IrCoCu2Al6 (space group P3m1), +6.75% shear strain between [0001] and [1-100] / PBEsol+DMFT / calculated E_gap: 0.00 eV
CoAg2Cu2 (space group I4/mmm), +1% biaxial strain in the (001) plane / PBEsol / volume per atom: 13.3 Å³/atom